Computed values

Crystal  Case  Functional  Remark  E_vac − E_F [eV]
HfSeTe  2D slab, 2L, parallel, top-layer Te over bottom-layer Se  DFT-PBE  doubtful  4.90
BeSiCS  2D slab, 2L, parallel orientation, S eclipsing S  PBE+D3(BJ)  doubtful  4.89
iron dibromide  2D slab, 2L, parallel orientation, Br eclipsing Br  rev-vdW-DF2  -  5.41
niobium(IV) sulfide  2D slab, double layer, interlayer rotation 180°, S–S eclipsed across the interface  DFT (r2SCAN)  -  6.22
InPN2  2D slab, 2L, parallel orientation, N eclipsing N  DFT (LDA)  doubtful  4.40
ScSbSe2Te  sheet, two layers, parallel, Te over a deeper Se  PBE+D3(BJ)  doubtful  3.81
NbSSe  sheet  PBE+D3(BJ)  doubtful  5.84
carbon  2D slab, 2L, θ = 0°, C-over-hollow registry  revTPSS  doubtful  4.20
GeSc2Se2Te2  2D slab, double layer, interlayer rotation 180°, Se–Se eclipsed across the interface  rev-vdW-DF2  doubtful  5.40
vanadium(IV) sulfide  2D slab, double layer, 180° relative rotation, S facing a hollow of the other layer  rSCAN  -  6.02
GeSb2Se4  2D slab, two monolayers stacked with a 180° twist, selenium above germanium  DFT-PBE  doubtful  5.58
MoSTe  2D slab, 2L, parallel, top-layer S over bottom-layer Te  PBE+D3(BJ)  doubtful  3.28